Computed values

According to DFT-r2SCAN, Sc3Au4Al7 in C2/m has a bulk modulus B of 114 GPa.
According to DFT-r2SCAN, Mg5Hf in P4/mmm has a Hf 5d PDOS at EF (states/eV/Hf atom) of 1.19.
At the DFT-r2SCAN level, rhombohedral Rh2Se3 in No. 167 shows a reflectance (λ = 450 nm) of 52 %, a reflectance (λ = 550 nm) of 52 %, a reflectance (λ = 633 nm) of 49 % and a reflectance (λ = 650 nm) of 49 %.
According to r2SCAN+U, monoclinic Na2CoTeO6 in No. 9 has a computed band-gap energy of 1.96 eV.
At the DFT-r2SCAN level, orthorhombic NaSiON in No. 29 shows a main component Vzz of the EFG tensor at O of 4.03 ×10²¹ V/m², an asymmetry parameter of the electric field gradient at O of 0.19, a magnitude of the O quadrupole coupling constant of 2.50 MHz, a highest pure quadrupole resonance frequency of oxygen of 0.744 MHz, a main component Vzz of the EFG tensor at N of -3.90 ×10²¹ V/m² and an asymmetry parameter of the electric field gradient at N of 0.05.
At the DFT-r2SCAN level, Mg2Tl in P-62m shows a CIELAB lightness L* of 90, an a* of 0.00, a CIELAB yellow-blue coordinate b* of -1 and a CIE 1976 a,b chroma of 1.
According to DFT-r2SCAN, hexagonal ScCuGe in No. 194 has a heat of formation of -0.65 eV per atom.
At the DFT-r2SCAN level, orthorhombic ZrTiCo11 in No. 44 shows a closest Co–Co contact distance of 2.29 Å, a distance between the nearest titanium and cobalt atoms of 2.38 Å and a distance between the nearest zirconium and cobalt atoms of 2.79 Å.
At the r2SCAN+U level, Na3FeSiO4(BO3) in P21/m shows a distance between the nearest boron and oxygen atoms of 1.33 Å, a distance between the nearest silicon and oxygen atoms of 1.62 Å, a distance between the nearest iron and oxygen atoms of 1.86 Å and a distance between the nearest sodium and oxygen atoms of 2.30 Å.
According to r2SCAN+rVV10, monoclinic Rb7Mn12Sb12 in No. 12 has a density of electronic states at εF of 0.059 per eV per atom.
According to DFT-r2SCAN, ScZr2Zn6 in P6/mmm has a number of electrons in occupied 3d states per Sc atom of 2.2, an occupied Sc 3d band center relative to the Fermi level of -1.62 eV, a number of electrons in occupied 4d states per Zr atom of 3.6, an occupied Zr 4d band center relative to the Fermi level of -1.66 eV, a number of electrons in occupied 3d states per Zn atom of 9.9 and an occupied Zn 3d band center relative to the Fermi level of -7.23 eV.
At the DFT-r2SCAN level, LaRu2CP in Cmcm shows an imaginary dielectric function ε2 (interband only) at 0.5 eV of 41, an imaginary dielectric function ε2 (interband only) at 0.75 eV of 38, an imaginary dielectric function ε2 (interband only) at 1 eV of 33, an imaginary dielectric function ε2 (interband only) at 1.25 eV of 31, an imaginary dielectric function ε2 (interband only) at 1.5 eV of 23 and an imaginary dielectric function ε2 (interband only) at 2 eV of 17.